Computed values

InAs in F-43m, Sb on In's site at the antiphase boundary on (110), after sliding sideways from the ideal structure, charge 0 by PBEsol on r²SCAN geometries (remark: not checked against measurements; the reference site may not be converged) => segregation energy at the site closest to the fault plane (negative = bound) -0.298 eV